Calculated properties

Task: estimate the r²SCAN result for an O atom (bonded to 2 In and 1 Ga; 3.16 Å from the defect) at an O vacancy holding one H (charge -1; as H on metal; the missing O was bonded to 3 In and 1 Zn; nearest metals In at 2.0 Å, Zn at 2.2 Å, In at 2.3 Å, In at 2.3 Å and Ga at 3.0 Å) in amorphous indium gallium zinc oxide with an atomic ratio of In:Ga:Zn = 3:1:1 (remark: not checked against measurements; a learned potential made the glass; it may ionize in a larger cell; metals trap two of the electrons, and in HSE06 such forms are almost never as stable as charge +1; includes a lasting rearrangement of the glass; without the cell's charged background, about 0.2 eV higher per unit of positive charge; with the core hole its sign may differ).
Answer: O 1s XPS binding energy shift (initial-state approximation) referenced to the mean of all O sites in the defect-free film -0.28 eV and initial-state O 1s core-level shift (CLS) from the same atom's binding energy in the pristine structure 0.02 eV

Q: What does r²SCAN give for an O atom (bonded to 3 In and 1 Ga; 2.63 Å from the defect) at an O vacancy holding one H (charge +1; as H on metal; the missing O was bonded to 3 In and 1 Zn; nearest metals In at 2.0 Å, Zn at 2.0 Å, In at 2.3 Å, In at 2.4 Å and Ga at 3.2 Å) in amorphous In-Ga-Zn oxide (In:Ga:Zn = 2:1:1) (remark: not checked against measurements; a learned potential made the glass; without the cell's charged background, about 0.2 eV higher per unit of positive charge; with the core hole its sign may differ)?
A: The O 1s XPS binding energy shift (initial-state approximation) referenced to the mean of all O sites in the defect-free film is 0.02 eV and the initial-state O 1s core-level shift (CLS) from the same atom's binding energy in the pristine structure is 0.65 eV.

Q: What does r²SCAN give for an O atom (bonded to 1 Ga and 3 Zn; 3.29 Å from the defect) at an O vacancy (charge +2; the missing O was bonded to 4 Zn; nearest metals Zn at 2.1 Å, Zn at 2.6 Å, Zn at 2.8 Å, Zn at 2.9 Å and Ga at 3.5 Å) in amorphous indium gallium zinc oxide with an atomic ratio of In:Ga:Zn = 1:3:6 (remark: not checked against measurements; a learned potential made the glass; without the cell's charged background, about 0.2 eV higher per unit of positive charge; with the core hole its sign may differ)?
A: The O 1s XPS binding energy shift (initial-state approximation) referenced to the mean of all O sites in the defect-free film is -0.19 eV and the initial-state O 1s core-level shift (CLS) from the same atom's binding energy in the pristine structure is 0.31 eV.

Task: estimate the r²SCAN result for an O atom (bonded to 1 Ga and 3 Zn; 3.33 Å from the defect) at an O vacancy with one H 4.2 Å away (charge -1; as H on metal; the missing O was bonded to 4 Zn; the metals nearest to the vacant site are Zn at 1.5 Å, Zn at 1.7 Å, In at 2.1 Å, Zn at 2.7 Å and Zn at 3.3 Å) in amorphous In-Ga-Zn oxide (In:Ga:Zn = 1:1:4) (remark: not checked against measurements; a learned potential made the glass; it may ionize in a larger cell; metals trap two of the electrons, and in HSE06 such forms are almost never as stable as charge +1; without the cell's charged background, about 0.2 eV higher per unit of positive charge; with the core hole its sign may differ).
Answer: O 1s XPS binding energy shift (initial-state approximation) referenced to the mean of all O sites in the defect-free film -0.30 eV and initial-state O 1s core-level shift (CLS) from the same atom's binding energy in the pristine structure -0.17 eV

Task: estimate the r²SCAN result for an O atom (neighbours Ga at 1.89 Å (which has 4 O), In at 2.25 Å (5 O), In at 2.35 Å (6 O), In at 2.36 Å (5 O); 2.48 Å from the defect) at an O vacancy holding one H (charge +1; as H on metal; the missing O was bonded to 4 In; nearest metals In at 2.0 Å, In at 2.2 Å, In at 2.2 Å, In at 2.3 Å and Ga at 3.3 Å) in amorphous In-Ga-Zn oxide (In:Ga:Zn = 3:2:1) (remark: not checked against measurements; a learned potential made the glass; without the cell's charged background, about 0.2 eV higher per unit of positive charge; with the core hole its sign may differ).
Answer: O 1s XPS binding energy shift (initial-state approximation) referenced to the mean of all O sites in the defect-free film 0.15 eV and initial-state O 1s core-level shift (CLS) from the same atom's binding energy in the pristine structure 0.58 eV

Q: What does r²SCAN give for an O atom (bonded to 1 In, 1 Ga and 1 Zn; 3.92 Å from the defect) at an O vacancy with one H 3.9 Å away (charge -1; as H on metal; the missing O was bonded to 1 In and 2 Ga; the metals nearest to the vacant site are In at 1.4 Å, Ga at 1.7 Å, Zn at 2.2 Å, Ga at 2.8 Å and Zn at 3.6 Å) in amorphous indium gallium zinc oxide with an atomic ratio of In:Ga:Zn = 1:2:1 (remark: not checked against measurements; a learned potential made the glass; metals trap two of the electrons, and in HSE06 such forms are almost never as stable as charge +1; without the cell's charged background, about 0.2 eV higher per unit of positive charge; with the core hole its sign may differ)?
A: The O 1s XPS binding energy shift (initial-state approximation) referenced to the mean of all O sites in the defect-free film is -0.17 eV and the initial-state O 1s core-level shift (CLS) from the same atom's binding energy in the pristine structure is -0.16 eV.

Q: What does r²SCAN give for an O atom (neighbours Zn at 1.94 Å (which has 4 O), Zn at 1.95 Å (4 O), Zn at 1.97 Å (4 O), Zn at 2.09 Å (4 O); 2.63 Å from the defect) at interstitial H (charge -1; as H on metal; nearest metals Zn at 1.8 Å, Zn at 1.8 Å, Zn at 2.6 Å, Zn at 2.8 Å and Zn at 2.8 Å) in amorphous Ga-Zn oxide (Ga:Zn = 1:5) (remark: not checked against measurements; a learned potential made the glass; usually not the lowest form at this charge; without the cell's charged background, about 0.2 eV higher per unit of positive charge; with the core hole its sign may differ)?
A: The O 1s XPS binding energy shift (initial-state approximation) referenced to the mean of all O sites in the defect-free film is -0.61 eV and the initial-state O 1s core-level shift (CLS) from the same atom's binding energy in the pristine structure is -0.37 eV.

Task: estimate the r²SCAN result for an O atom (bonded to 2 In and 1 Ga; 3.09 Å from the defect) at interstitial H (charge -1; as H on metal; nearest metals In at 1.8 Å, In at 2.3 Å, Ga at 2.5 Å, In at 3.2 Å and Ga at 3.5 Å) in In-Ga-O in the amorphous phase (In:Ga at. ratio 2:1) (remark: not checked against measurements; a learned potential made the glass; usually not the lowest form at this charge; without the cell's charged background, about 0.2 eV higher per unit of positive charge; with the core hole its sign may differ).
Answer: O 1s XPS binding energy shift (initial-state approximation) referenced to the mean of all O sites in the defect-free film -0.43 eV and initial-state O 1s core-level shift (CLS) from the same atom's binding energy in the pristine structure 0.02 eV

Task: estimate the r²SCAN result for an O atom (bonded to 3 Ga; 3.91 Å from the defect) at an O vacancy holding one H (charge +1; as H on metal; the missing O was bonded to 2 In and 2 Ga; nearest metals Ga at 2.1 Å, In at 2.2 Å, Ga at 2.4 Å, In at 2.9 Å and In at 3.4 Å) in In-Ga-O in the amorphous phase (In:Ga at. ratio 1:1) (remark: not checked against measurements; a learned potential made the glass; the structure isn't a minimum in HSE06; without the cell's charged background, about 0.2 eV higher per unit of positive charge; with the core hole its sign may differ).
Answer: O 1s XPS binding energy shift (initial-state approximation) referenced to the mean of all O sites in the defect-free film 0.32 eV and initial-state O 1s core-level shift (CLS) from the same atom's binding energy in the pristine structure 0.28 eV

Q: What does r²SCAN give for an O atom (bonded to 1 In, 1 Ga and 1 Zn; to 2 In, 1 Ga and 1 Zn without the defect; 3.15 Å from the defect) at an O vacancy holding one H (charge -1; as H on metal; the missing O was bonded to 1 In, 1 Ga and 1 Zn; nearest metals Zn at 1.7 Å, In at 1.9 Å, Ga at 2.3 Å, Ga at 2.6 Å and Ga at 3.1 Å) in a-InGaZnO₄ (remark: not checked against measurements; a learned potential made the glass; it may ionize in a larger cell; metals trap two of the electrons, and in HSE06 such forms are almost never as stable as charge +1; without the cell's charged background, about 0.2 eV higher per unit of positive charge; with the core hole its sign may differ)?
A: The O 1s XPS binding energy shift (initial-state approximation) referenced to the mean of all O sites in the defect-free film is -0.31 eV and the initial-state O 1s core-level shift (CLS) from the same atom's binding energy in the pristine structure is -0.33 eV.

Task: estimate the r²SCAN result for an O atom (bonded to 2 Ga and 1 Zn; 3.65 Å from the defect) at an O vacancy holding two H (charge 0; as two H on metals; the missing O was bonded to 2 In and 1 Ga; nearest metals Ga at 1.8 Å, In at 2.1 Å, In at 2.5 Å, Ga at 3.0 Å and Zn at 3.0 Å) in amorphous In-Ga-Zn oxide (In:Ga:Zn = 2:3:1) (remark: not checked against measurements; a learned potential made the glass; with the core hole its sign may differ).
Answer: O 1s XPS binding energy shift (initial-state approximation) referenced to the mean of all O sites in the defect-free film -0.01 eV and initial-state O 1s core-level shift (CLS) from the same atom's binding energy in the pristine structure 0.36 eV

Task: estimate the r²SCAN result for an O atom (bonded to 2 In and 1 Ga; 3.00 Å from the defect) at interstitial H (charge -1; as H on metal; nearest metals In at 1.7 Å, In at 2.1 Å, In at 2.9 Å, Ga at 3.0 Å and In at 3.6 Å) in In-Ga-O in the amorphous phase (In:Ga at. ratio 3:1) (remark: not checked against measurements; a learned potential made the glass; usually not the lowest form at this charge; includes a lasting rearrangement of the glass; without the cell's charged background, about 0.2 eV higher per unit of positive charge; with the core hole its sign may differ).
Answer: O 1s XPS binding energy shift (initial-state approximation) referenced to the mean of all O sites in the defect-free film -0.24 eV and initial-state O 1s core-level shift (CLS) from the same atom's binding energy in the pristine structure 0.01 eV

Q: What does r²SCAN give for an O atom (bonded to 2 In and 1 Ga; 3.50 Å from the defect) at an O vacancy holding one H (charge +1; as H on metal; the missing O was bonded to 1 In, 1 Ga and 2 Zn; nearest metals Ga at 1.8 Å, Zn at 2.2 Å, In at 2.5 Å, Zn at 2.9 Å and Ga at 3.2 Å) in amorphous indium gallium zinc oxide with an atomic ratio of In:Ga:Zn = 1:1:2 (remark: not checked against measurements; a learned potential made the glass; without the cell's charged background, about 0.2 eV higher per unit of positive charge; with the core hole its sign may differ)?
A: The O 1s XPS binding energy shift (initial-state approximation) referenced to the mean of all O sites in the defect-free film is 0.32 eV and the initial-state O 1s core-level shift (CLS) from the same atom's binding energy in the pristine structure is 0.31 eV.

Q: What does r²SCAN give for an O atom (bonded to 1 In and 3 Zn; 2.91 Å from the defect) at interstitial H (charge -1; as a hydroxyl; nearest metals Zn at 2.5 Å, Zn at 2.8 Å, In at 2.8 Å, In at 2.8 Å and Zn at 2.8 Å) in amorphous indium gallium zinc oxide with an atomic ratio of In:Ga:Zn = 5:1:3 (remark: not checked against measurements; a learned potential made the glass; it may ionize in a larger cell; metals trap two of the electrons, and in HSE06 such forms are almost never as stable as charge +1; includes a lasting rearrangement of the glass; without the cell's charged background, about 0.2 eV higher per unit of positive charge; with the core hole its sign may differ)?
A: The O 1s XPS binding energy shift (initial-state approximation) referenced to the mean of all O sites in the defect-free film is -0.15 eV and the initial-state O 1s core-level shift (CLS) from the same atom's binding energy in the pristine structure is -0.12 eV.

Q: What does r²SCAN give for an O atom (bonded to 3 In and 1 Zn; 3.13 Å from the defect) at an O vacancy holding one H (charge -1; as H on metal; the missing O was bonded to 2 In and 2 Zn; nearest metals Zn at 1.8 Å, In at 2.3 Å, In at 2.4 Å, Zn at 2.7 Å and Zn at 3.6 Å) in In-Zn-O in the amorphous phase (In:Zn at. ratio 1:5) (remark: not checked against measurements; a learned potential made the glass; it may ionize in a larger cell; metals trap two of the electrons, and in HSE06 such forms are almost never as stable as charge +1; without the cell's charged background, about 0.2 eV higher per unit of positive charge; with the core hole its sign may differ)?
A: The O 1s XPS binding energy shift (initial-state approximation) referenced to the mean of all O sites in the defect-free film is 0.27 eV and the initial-state O 1s core-level shift (CLS) from the same atom's binding energy in the pristine structure is -0.05 eV.

Q: What does r²SCAN give for an O atom (bonded to 3 Ga; 3.63 Å from the defect) at an O vacancy (charge +2; the missing O was bonded to 4 Ga; nearest metals Ga at 2.0 Å, Ga at 2.1 Å, Ga at 2.3 Å, Ga at 2.4 Å and Ga at 3.6 Å) in Ga-Zn-O in the amorphous phase (Ga:Zn at. ratio 5:1) (remark: not checked against measurements; a learned potential made the glass; without the cell's charged background, about 0.2 eV higher per unit of positive charge; with the core hole its sign may differ)?
A: The O 1s XPS binding energy shift (initial-state approximation) referenced to the mean of all O sites in the defect-free film is -0.15 eV and the initial-state O 1s core-level shift (CLS) from the same atom's binding energy in the pristine structure is -0.55 eV.

Q: What does r²SCAN give for an O atom (bonded to 2 In and 2 Zn; 3.49 Å from the defect) at interstitial H (charge +1; as a hydroxyl; nearest metals Zn at 2.3 Å, Zn at 2.3 Å, In at 2.5 Å, In at 2.6 Å and In at 2.7 Å) in In-Zn-O in the amorphous phase (In:Zn at. ratio 5:1) (remark: not checked against measurements; a learned potential made the glass; without the cell's charged background, about 0.2 eV higher per unit of positive charge; with the core hole its sign may differ)?
A: The O 1s XPS binding energy shift (initial-state approximation) referenced to the mean of all O sites in the defect-free film is -0.48 eV and the initial-state O 1s core-level shift (CLS) from the same atom's binding energy in the pristine structure is 0.10 eV.

Q: What does r²SCAN give for an O atom (bonded to 3 Ga; 3.15 Å from the defect) at an O vacancy holding one H (charge -1; as H on metal; the missing O was bonded to 1 In and 2 Ga; nearest metals Ga at 1.4 Å, Ga at 1.6 Å, In at 2.4 Å, Ga at 2.8 Å and Ga at 3.4 Å) in In-Ga-O in the amorphous phase (In:Ga at. ratio 1:5) (remark: not checked against measurements; a learned potential made the glass; metals trap two of the electrons, and in HSE06 such forms are almost never as stable as charge +1; without the cell's charged background, about 0.2 eV higher per unit of positive charge; with the core hole its sign may differ)?
A: The O 1s XPS binding energy shift (initial-state approximation) referenced to the mean of all O sites in the defect-free film is -0.24 eV and the initial-state O 1s core-level shift (CLS) from the same atom's binding energy in the pristine structure is -0.22 eV.

Task: estimate the r²SCAN result for an O atom (bonded to 1 In and 3 Zn; 3.45 Å from the defect) at an O vacancy with one H 3.9 Å away (charge -1; as H on metal; the missing O was bonded to 1 In and 3 Zn; the metals nearest to the vacant site are Zn at 1.5 Å, Zn at 1.7 Å, Zn at 1.8 Å, Zn at 2.6 Å and Zn at 2.9 Å) in amorphous In-Zn oxide (In:Zn = 1:3) (remark: not checked against measurements; a learned potential made the glass; metals trap two of the electrons, and in HSE06 such forms are almost never as stable as charge +1; without the cell's charged background, about 0.2 eV higher per unit of positive charge; with the core hole its sign may differ).
Answer: O 1s XPS binding energy shift (initial-state approximation) referenced to the mean of all O sites in the defect-free film 0.35 eV and initial-state O 1s core-level shift (CLS) from the same atom's binding energy in the pristine structure 0.31 eV

Task: estimate the r²SCAN result for an O atom (bonded to 2 In, 1 Ga and 1 Zn; 2.55 Å from the defect) at interstitial H (charge -1; as H on metal; nearest metals Zn at 1.9 Å, Ga at 2.0 Å, In at 2.1 Å, In at 3.1 Å and In at 3.1 Å) in amorphous indium gallium zinc oxide with an atomic ratio of In:Ga:Zn = 10:1:1 (remark: not checked against measurements; a learned potential made the glass; usually not the lowest form at this charge; without the cell's charged background, about 0.2 eV higher per unit of positive charge; with the core hole its sign may differ).
Answer: O 1s XPS binding energy shift (initial-state approximation) referenced to the mean of all O sites in the defect-free film 0.49 eV and initial-state O 1s core-level shift (CLS) from the same atom's binding energy in the pristine structure -0.18 eV

Task: estimate the r²SCAN result for an O atom (bonded to 3 In and 1 Zn; 3.93 Å from the defect) at interstitial H (charge -1; as H on metal; nearest metals In at 1.8 Å, In at 2.1 Å, In at 2.4 Å, Zn at 3.0 Å and Zn at 3.1 Å) in In-Zn-O in the amorphous phase (In:Zn at. ratio 2:1) (remark: not checked against measurements; a learned potential made the glass; usually not the lowest form at this charge; without the cell's charged background, about 0.2 eV higher per unit of positive charge; with the core hole its sign may differ).
Answer: O 1s XPS binding energy shift (initial-state approximation) referenced to the mean of all O sites in the defect-free film 0.40 eV and initial-state O 1s core-level shift (CLS) from the same atom's binding energy in the pristine structure -0.18 eV

Task: estimate the r²SCAN result for an O atom (bonded to 2 Ga and 1 Zn; 2.20 Å from the defect) at an O vacancy with one H 4.1 Å away (charge -1; as H on metal; the missing O was bonded to 2 Ga and 1 Zn; the metals nearest to the vacant site are Zn at 1.3 Å, Ga at 1.4 Å, Ga at 2.5 Å, Ga at 3.3 Å and Ga at 3.7 Å) in Ga-Zn-O in the amorphous phase (Ga:Zn at. ratio 2:1) (remark: not checked against measurements; a learned potential made the glass; metals trap two of the electrons; includes a lasting rearrangement of the glass; without the cell's charged background, about 0.2 eV higher per unit of positive charge; with the core hole its sign may differ).
Answer: O 1s XPS binding energy shift (initial-state approximation) referenced to the mean of all O sites in the defect-free film -0.58 eV and initial-state O 1s core-level shift (CLS) from the same atom's binding energy in the pristine structure -0.01 eV

Q: What does r²SCAN give for an O atom (bonded to 3 In and 1 Ga; 3.18 Å from the defect) at interstitial H (charge -1; as a hydroxyl; nearest metals In at 2.6 Å, In at 2.7 Å, In at 2.8 Å, Zn at 3.2 Å and In at 3.2 Å) in amorphous In-Ga-Zn oxide (In:Ga:Zn = 4:1:1) (remark: not checked against measurements; a learned potential made the glass; it may ionize in a larger cell; metals trap two of the electrons, and in HSE06 such forms are almost never as stable as charge +1; without the cell's charged background, about 0.2 eV higher per unit of positive charge; with the core hole its sign may differ)?
A: The O 1s XPS binding energy shift (initial-state approximation) referenced to the mean of all O sites in the defect-free film is 0.39 eV and the initial-state O 1s core-level shift (CLS) from the same atom's binding energy in the pristine structure is 0.05 eV.

Q: What does r²SCAN give for an O atom (bonded to 4 Zn; 2.92 Å from the defect) at interstitial H (charge -1; as a hydroxyl; nearest metals Zn at 2.3 Å, Zn at 2.4 Å, Ga at 2.6 Å, Zn at 2.9 Å and Ga at 2.9 Å) in amorphous Ga-Zn oxide (Ga:Zn = 1:1) (remark: not checked against measurements; a learned potential made the glass; metals trap two of the electrons; includes a lasting rearrangement of the glass; without the cell's charged background, about 0.2 eV higher per unit of positive charge; with the core hole its sign may differ)?
A: The O 1s XPS binding energy shift (initial-state approximation) referenced to the mean of all O sites in the defect-free film is 0.33 eV and the initial-state O 1s core-level shift (CLS) from the same atom's binding energy in the pristine structure is 0.71 eV.

Task: estimate the r²SCAN result for an O atom (bonded to 4 In; 3.15 Å from the defect) at interstitial H (charge -1; as H on metal; nearest metals In at 1.7 Å, In at 3.1 Å, In at 3.1 Å, In at 3.2 Å and In at 3.5 Å) in a-In₂O₃ (remark: not checked against measurements; a learned potential made the glass; usually not the lowest form at this charge; includes a lasting rearrangement of the glass; without the cell's charged background, about 0.2 eV higher per unit of positive charge; with the core hole its sign may differ).
Answer: O 1s XPS binding energy shift (initial-state approximation) referenced to the mean of all O sites in the defect-free film 0.14 eV and initial-state O 1s core-level shift (CLS) from the same atom's binding energy in the pristine structure -0.22 eV

Task: estimate the r²SCAN result for an O atom (bonded to 3 In and 1 Ga; 2.76 Å from the defect) at interstitial H (charge -1; as a hydroxyl; nearest metals Zn at 2.4 Å, Ga at 2.4 Å, In at 2.6 Å, In at 2.8 Å and Zn at 3.0 Å) in amorphous indium gallium zinc oxide with an atomic ratio of In:Ga:Zn = 2:1:3 (remark: not checked against measurements; a learned potential made the glass; metals trap two of the electrons, and in HSE06 such forms are almost never as stable as charge +1; without the cell's charged background, about 0.2 eV higher per unit of positive charge; with the core hole its sign may differ).
Answer: O 1s XPS binding energy shift (initial-state approximation) referenced to the mean of all O sites in the defect-free film -0.23 eV and initial-state O 1s core-level shift (CLS) from the same atom's binding energy in the pristine structure -0.17 eV

Q: What does r²SCAN give for an O atom (bonded to 3 In and 1 Zn; 2.92 Å from the defect) at an O vacancy (charge 0; the missing O was bonded to 2 In and 1 Zn; nearest metals In at 1.7 Å, In at 1.9 Å, Zn at 2.0 Å, Zn at 2.9 Å and Ga at 3.6 Å) in amorphous In-Ga-Zn oxide (In:Ga:Zn = 2:1:2) (remark: not checked against measurements; a learned potential made the glass; with the core hole its sign may differ)?
A: The O 1s XPS binding energy shift (initial-state approximation) referenced to the mean of all O sites in the defect-free film is 0.13 eV and the initial-state O 1s core-level shift (CLS) from the same atom's binding energy in the pristine structure is -0.02 eV.

Q: What does r²SCAN give for an O atom (bonded to 2 In and 1 Ga; 3.43 Å from the defect) at interstitial H (charge -1; as a hydroxyl; nearest metals Ga at 2.3 Å, Ga at 2.4 Å, Ga at 2.6 Å, Ga at 3.0 Å and In at 3.3 Å) in In-Ga-O in the amorphous phase (In:Ga at. ratio 1:2) (remark: not checked against measurements; a learned potential made the glass; metals trap two of the electrons, and in HSE06 such forms are almost never as stable as charge +1; without the cell's charged background, about 0.2 eV higher per unit of positive charge; with the core hole its sign may differ)?
A: The O 1s XPS binding energy shift (initial-state approximation) referenced to the mean of all O sites in the defect-free film is -0.59 eV and the initial-state O 1s core-level shift (CLS) from the same atom's binding energy in the pristine structure is -0.34 eV.

Task: estimate the r²SCAN result for an O atom (bonded to 3 Zn; to 1 In and 3 Zn without the defect; 3.32 Å from the defect) at interstitial H (charge -1; as H on metal; nearest metals Zn at 1.6 Å, In at 1.9 Å, Zn at 2.1 Å, Zn at 2.6 Å and Zn at 3.2 Å) in In-Zn-O in the amorphous phase (In:Zn at. ratio 1:2) (remark: not checked against measurements; a learned potential made the glass; usually not the lowest form at this charge; without the cell's charged background, about 0.2 eV higher per unit of positive charge; with the core hole its sign may differ).
Answer: O 1s XPS binding energy shift (initial-state approximation) referenced to the mean of all O sites in the defect-free film -0.48 eV and initial-state O 1s core-level shift (CLS) from the same atom's binding energy in the pristine structure -0.35 eV